First-principles data

- H-passivated Ge(110) (one H per top Ge atom) in which 2.2 H/nm² have been swapped for Br, in-plane supercell area: 1.36 nm2: r2SCAN+rVV10 (remark: this method missed its lab check on level shifts) highest occupied energy level in the top half of the slab with respect to vacuum -5.08 eV, lowest unoccupied state in the upper half of the slab, referenced to the vacuum level -4.04 eV